crystal	symmetry	functional	net magnetic moment μ [Bohr magnetons per atom]
Cs2BiGaBr6	C2/m, #12	rev-vdW-DF2	0.00